Simulation summary

1. CrB-type YGe [Cmcm], -1.6% biaxial strain in the (001) plane: HSEsol electronic density of states near the Fermi level (within about 0.2 eV) 0.403 states/eV per atom, mean magnitude of the group velocity on the Fermi surface 5.660 10⁵ m/s, strain energy per atom 7.377 meV atom⁻¹, direction-averaged in-plane stress σ_ip (positive for tension) -3.496 GPa
2. YCu4Zn2 [I4/mmm], +1.5% biaxial strain in the (001) plane: MS0 electronic density of states near the Fermi level (within about 0.2 eV) 0.452 states/eV per atom
3. Ti3VCN [Imm2]: DFT (LDA) electronic density of states near the Fermi level (within about 0.2 eV) 0.516 states/eV per atom
4. ordered La2Sc2Se0.5S0.5 [C2/m]: r2SCAN+rVV10 electronic density of states near the Fermi level (within about 0.2 eV) 1.704 states/eV per atom
5. RhAl2In [I-4m2]: vdW-DF2 electronic density of states near the Fermi level (within about 0.2 eV) 0.692 states/eV per atom, mean magnitude of the group velocity on the Fermi surface 4.455 10⁵ m/s
6. ScCoPdIn [F-43m]: r2SCAN+SOC electronic density of states near the Fermi level (within about 0.2 eV) 0.340 states/eV per atom, largest local spin magnetic moment μ_spin 1.548 μ_B, maximum absolute local orbital moment 0.056 μ_B
7. MgY3O [Pm-3m]: DFT-r2SCAN electronic density of states near the Fermi level (within about 0.2 eV) 0.470 states/eV per atom
8. ordered AlSb0.5As0.5 [P4/mmm], +2.4% uniaxial strain along [110]: DFT (LDA) electronic density of states near the Fermi level (within about 0.2 eV) 0.519 states/eV per atom, mean magnitude of the group velocity on the Fermi surface 6.192 10⁵ m/s
9. D022 TiAl3 [I4/mmm]: DFT-PBEsol electronic density of states near the Fermi level (within about 0.2 eV) 0.434 states/eV per atom, mean magnitude of the group velocity on the Fermi surface 4.646 10⁵ m/s, Drude plasma energy ħω_p averaged over directions 4.245 eV, intraband plasma frequency ω_p (E ∥ ab) 4.372 eV, Drude plasma energy ħω_p along the c axis 3.980 eV, ρ_0λ averaged over transport directions 14.43 10⁻¹⁶ Ω m²
10. Mn5Pt [Cmmm]: rVV10 electronic density of states near the Fermi level (within about 0.2 eV) 1.502 states/eV per atom, spin polarization near E_F 9.96 %, largest local spin magnetic moment μ_spin 0.652 μ_B
11. WTaGeSi3 [Amm2]: DFT-PBEsol electronic density of states near the Fermi level (within about 0.2 eV) 0.245 states/eV per atom, G_H 165.5 GPa, Young's modulus (Voigt–Reuss–Hill average) 390.2 GPa, Drude plasma energy ħω_p averaged over directions 4.311 eV, ρ_0λ averaged over transport directions 17.51 10⁻¹⁶ Ω m², Hill-averaged Poisson ratio 0.179
12. VNb2CN2 [I4/mmm]: r2SCAN+D3(BJ)+SOC electronic density of states near the Fermi level (within about 0.2 eV) 0.496 states/eV per atom
13. WPtAg [P4/nmm], +2.4% biaxial strain in the (001) plane, other dimensions held: HSEsol electronic density of states near the Fermi level (within about 0.2 eV) 0.335 states/eV per atom, strain energy per atom 27.72 meV atom⁻¹, direction-averaged in-plane stress σ_ip (positive for tension) 11.26 GPa
14. copper iron selenide [P-4m2], on the lattice of MnFeSe2: r2SCAN+rVV10 electronic density of states near the Fermi level (within about 0.2 eV) 0.577 states/eV per atom, mean magnitude of the group velocity on the Fermi surface 3.211 10⁵ m/s, spin polarization near E_F -23.17 %, largest local spin magnetic moment μ_spin 3.182 μ_B
15. Ba2N2Br [C2/c], -2.4% uniaxial strain along [100], other dimensions held: DFT-r2SCAN electronic density of states near the Fermi level (within about 0.2 eV) 0.442 states/eV per atom, strain energy per atom 3.090 meV atom⁻¹, σ_uniaxial (tensile > 0) -1.694 GPa
16. Sn4CGe3 [Amm2]: DFT-HSE06 electronic density of states near the Fermi level (within about 0.2 eV) 0.188 states/eV per atom